- Cu2CdSiTe2Se2 [Fmm2], (001) surface plane: r2SCAN+rVV10 (remark: may be polar) surface energy per unit area 1.0 J/m^2
- olivine-type lithium lutetium orthosilicate, (110) surface plane: r2SCAN surface energy per unit area 1.1 J/m^2
- Po2Te3 [R-3m], (11-26) surface plane: PBEsol surface energy per unit area 0.3 J/m^2
- chalcopyrite cadmium germanium diarsenide, (110) surface plane: r2SCAN surface energy per unit area 0.6 J/m^2
- Lu2PtB3C3Bi [R3], (10-17) surface: r2SCAN surface energy per unit area 1.4 J/m^2
- MnAg3 [Pm-3m], (221) surface plane: r2SCAN surface energy per unit area 1.1 J/m^2
- Ir3ZnGa4 [P-4n2], (102) surface: r2SCAN surface energy per unit area 1.6 J/m^2
- MgGe4Te5 [R-3m], (10-17) surface plane: r2SCAN+rVV10 (remark: perhaps lowered by a distortion) surface energy per unit area 0.4 J/m^2